First-principles data

## LaW2Si2C (P4/mmm, tetragonal)
r2SCAN meta-GGA results
bulk modulus: 187 GPa

## Li7ZnP (P3m1)
r2SCAN meta-GGA results
bulk modulus: 31 GPa